DFT results

Compound & Symmetry & System & Theory & Remark & Result & observed \\
\hline
RuZr5N5 & C2/m & -1.5% uniaxial strain along [100] & DFT-r2SCAN & - & longest distance from Ru to its first shell of neighbours 2.325 Å; mean transverse strain 0.619 % & - \\
CeMnCuGe$_{2}$ & I-4m2, No. 119 & - & MS-PBEl & doubtful: the average over energy may be far from the value at the Fermi level itself, and can even change the other way & density of states within about 0.2 eV of the Fermi level 1.260 states/eV per atom; spin polarisation near the Fermi level 51.56 % & - \\
Cr3FeCo4 & Pmm2 & - & DFT-r2SCAN & - & density 8.999 g/cm³; mean distance to the nearest neighbour 2.410 Å & - \\
Cr2Au5Si & Pbam & - & DFT (LDA) & not the ground state & density of states within about 0.4 eV of the Fermi level 0.470 states/eV per atom; spin polarisation near the Fermi level -0.01 %; largest spin moment on one atom 3.571 μB & - \\
Sb$_{4}$AlP$_{5}$ & I-4m2, No. 119 & on the lattice of In4AlP5 & DFT-HSE06 & - & calculated band gap 0.00 eV & - \\
Ta$_{2}$Sn$_{2}$S$_{7}$Se & P3m1, No. 156 & - & r²SCAN+rVV10 & - & volume 21.6 Å³ per atom & - \\
CoPd2 & Immm & - & DFT (LDA) & - & net moment 0.86 μB per atom & - \\
CTe$_{2}$ & P6$_{3}$/mmc, No. 194 & - & rVV10 & - & volume 22.1 Å³ per atom & - \\
BaCuSO & Pmmm & -1.5% uniaxial strain along [001] & r²SCAN+D3(BJ)-ATM & - & volume 19.9 Å³ per atom & - \\
NaAgO$_{2}$ & Cmcm, No. 63 & - & TPSS & - & mean electron mass 0.75 electron masses & - \\
MgZnO2 & R-3m & - & MACE-MPA-0+D3(BJ) (machine-learned potential) & - & volume 9.6 Å³ per atom & - \\
IrCu$_{7}$ & P4/mmm, No. 123 & - & DFT-r2SCAN & - & density of states within about 0.2 eV of the Fermi level 0.426 states/eV per atom & - \\
Sc$_{4}$AgNi$_{2}$Hg & R-3m, No. 166 & - & DFT-r2SCAN & - & bulk modulus 101 GPa & - \\
Be$_{4}$CdSe$_{5}$ & P3m1, No. 156 & - & SevenNet-0 (machine-learned potential) & - & lowest optical phonon at the zone centre (negative if imaginary) 20.54 cm⁻¹ & - \\
Li$_{5}$HF$_{4}$ & R-3m, No. 166 & - & mBJ & - & mean electron mass 0.89 electron masses & - \\
C$_{40}$H$_{60}$N$_{2}$O$_{6}$ & P-1, No. 2 & at 4 GPa & rVV10 & - & change in volume -14.53 % & - \\
Ag$_{2}$CuIn$_{2}$ & I4/mmm, No. 139 & - & HISS & - & lowest optical phonon at the zone centre (negative if imaginary) 34.00 cm⁻¹ & - \\
MgTl$_{2}$CdF$_{6}$ & P4/mmm, No. 123 & at 6 GPa & DFT-HSE06 & - & calculated smallest direct gap 5.101 eV; hole mass (harmonic mean over directions) 1.579 m_e & - \\
C$_{4}$H$_{5}$F$_{3}$O$_{3}$ & P-1, No. 2 & at 6 GPa & DFT (LDA) & - & calculated smallest direct gap 4.727 eV & - \\
Ca$_{2}$Ni$_{2}$Cu & Immm, No. 71 & - & DFT-HSE06 & - & volume 18.7 Å³ per atom & - \\
HfCl$_{4}$ & P2/c, No. 13 & - & SCAN & - & mean electron mass 2.58 electron masses & - \\
SiO2 & P6322 & -2% uniaxial strain along [1-100] & DFT-PBEsol & - & mean electron mass 0.56 electron masses & SiO2 (amorphous): electron mass = 0.5 m_e (film, tunnelling effective mass, thermally grown thin oxide, Fowler-Nordheim tunnelling) \\
MnCo2Ga3 & P4/mmm & - & rSCAN & doubtful: it includes the strain energy of another functional's geometry & energy of formation -0.19 eV per atom & - \\
Lu$_{2}$SnTe & I-42d, No. 122 & - & OFR2 & - & calculated smallest direct gap 0.484 eV & - \\
HfZr$_{2}$PtTe$_{8}$ & P2/m, No. 10 & - & rev-vdW-DF2 & - & density of states within about 0.4 eV of the Fermi level 0.361 states/eV per atom & - \\
Cd$_{3}$HgSeS$_{3}$ & Ima2, No. 46 & - & DFT-PBEsol & - & calculated band gap 0.38 eV & - \\
KMg$_{3}$CdP$_{3}$ & Pmm2, No. 25 & - & mBEEF & doubtful & hole mass (harmonic mean over directions) 0.730 m_e & - \\
Ag$_{2}$SnBiTe$_{4}$ & Imma, No. 74 & Imma order with 62% unlike pairs & DFT-r2SCAN & - & energy of formation -0.13 eV per atom & - \\
NbCoCu$_{4}$ & F-43m, No. 216 & -3% biaxial strain in the (001) plane & DFT-PBEsol & - & volume 11.7 Å³ per atom & - \\
CdCrSi$_{4}$O$_{10}$ & P4/ncc, No. 130 & - & PBEsol+DMFT & - & largest lasting moment of a d shell in the paramagnet 3.904 μB; largest instantaneous moment of a d shell 3.959 μB & - \\
LiCr$_{11}$O$_{17}$ & R3m, No. 160 & - & PBE+U & - & lattice constant a 5.944 Å; lattice constant c 36.76 Å & - \\
Er$_{2}$CCl$_{2}$ & P-3m1, No. 164 & - & HISS & - & largest spin moment on one atom 2.689 μB & - \\